Calculated properties

compound; space group; method; remark; result
BaAl₂SiS₆; #1; r2SCAN; signs depend on the cell's orientation; "piezoelectric constant e11 0.20 C/m2; piezoelectric constant e12 0.00 C/m2; piezoelectric constant e13 0.08 C/m2; piezoelectric constant e14 -0.10 C/m2; piezoelectric constant e15 -0.23 C/m2; piezoelectric constant e16 0.07 C/m2"
CuInSiTe4; I-4; r²SCAN+rVV10 and r²SCAN; signs depend on the cell's orientation; "piezoelectric constant e14 0.07 C/m2; piezoelectric constant e15 0.06 C/m2; piezoelectric constant e31 0.10 C/m2; piezoelectric constant e36 0.17 C/m2"
Mg2Si5N8; Cc; r2SCAN; signs depend on the cell's orientation; "piezoelectric constant e11 0.02 C/m2; piezoelectric constant e12 0.22 C/m2; piezoelectric constant e13 0.20 C/m2; piezoelectric constant e15 0.03 C/m2; piezoelectric constant e24 0.16 C/m2; piezoelectric constant e26 0.02 C/m2"
Ca₄BiPO; #107; r2SCAN; signs depend on the cell's orientation; "piezoelectric constant e15 -0.08 C/m2; piezoelectric constant e31 -0.05 C/m2; piezoelectric constant e33 0.56 C/m2"